Simulation summary

Within rev-vdW-DF2, Au2ZnO4 [I41/a] is found to have a hole mass (harmonic mean over directions) of 0.854 m_e.

RuO4 [C2/c] was studied in HSE06+D3(BJ) (remark: doubtful), where its hole mass (harmonic mean over directions) equals 4.251 m_e.

BaPb3O4 [Cmmm] was studied in mBEEF (remark: doubtful), where its hole mass (harmonic mean over directions) equals 0.181 m_e.

Within PBEsol+D3(BJ), C6H9N3S2 [P21] (remark: doubtful) is found to have a hole mass (harmonic mean over directions) of 3.613 m_e.

Within r2SCAN, Sc3BiO7 [Cmcm] is found to have a hole mass (harmonic mean over directions) of 1.389 m_e.

RuAgF6 [P-31c] (at 10 GPa) was studied in HSE06 (remark: doubtful), where its hole mass (harmonic mean over directions) equals 2.445 m_e.

Within PBEsol, Cd4PbS3Te2 [Cm] (on the lattice of Cd4HgS3Te2) (remark: doubtful) is found to have a hole mass (harmonic mean over directions) of 1.044 m_e.

Within mBJ, polar orthorhombic ZrO2 is found to have a hole mass (harmonic mean over directions) of 2.132 m_e.